Sn₃SiSe₆O₂ (C222)
functional: HSE06
remark: doubtful: it includes the strain energy of another functional's geometry
alloy formation enthalpy from the C222 parent compounds Sn₃SiO₈ and Sn₃SiSe₈: 134.8 meV atom⁻¹

Sn₃SiSe₅O₃ (C2)
functional: r2SCAN
remark: doubtful: the cell and its end members may not have kept one structure
alloy formation enthalpy from the C222 parent compounds Sn₃SiO₈ and Sn₃SiSe₈: 303.4 meV atom⁻¹